[GGA-PBEsol] BaPt2Al2(101) surface (I4/mmm), 8.0 Å film: calculated energy band gap = 0.00 eV
[HSE] Mg2NiGa3, (010) thin film, about 8 Å thick (on the ordered crystal's own axes), with Cd for the outermost Mg: electron work function = 4.15 eV
[r²SCAN] Cd5HgS2Se4 (P3): a-axis length = 7.418 Å, c-axis length = 6.992 Å
[GGA-PBEsol] Lu5ScAl2N (I4mm): ΔHf = -0.61 eV atom⁻¹